DFT results

Within HSE06, the tellurium-carbon pair (Te_Si–C_i) in diamond cubic silicon in Fd-3m (N↑ − N↓ equivalent to 0 μB at q = +2 and 1 μB at q = +1) (remark: such values missed their lab check) is found to have a relaxation energy in charge state +2, from the equilibrium geometry of charge state +1 of 0.69 eV, a Huang–Rhys factor S for relaxation in charge state +2 from the geometry of charge state +1 of 22, an effective phonon energy ħΩ in charge state +2, along the +2/+1 configuration coordinate of 31 meV, a relaxation energy in charge state +1, from the equilibrium geometry of charge state +2 of 0.31 eV, a Huang–Rhys factor S for relaxation in charge state +1 from the geometry of charge state +2 of 11 and an effective phonon energy ħΩ in charge state +1, along the +2/+1 configuration coordinate of 28 meV.